Simulation summary

Te₃As₄ (R-3m, No. 166), biaxially strained by -1.2% in the (0001) plane; HSE06+D3(BJ) (remark: doubtful: the average over energy may be far from the value at the Fermi level itself, and can even change the other way); density of states N(E) averaged over approximately EF ± 0.2 eV: 0.108 states/eV per atom
TaCo6Si5 (Cmmm), at 6 GPa; HSE06 hybrid DFT; volume: 11 Å^3/atom
Pt₃PdNi₄ (Pmm2, No. 25); EAM (force field); volume: 13 Å^3/atom
Hf₃SnO₈ (R-3m, No. 166), external pressure of 15 GPa; r2SCAN+rVV10; reciprocal of the direction-averaged inverse hole effective mass: 0.881 mₑ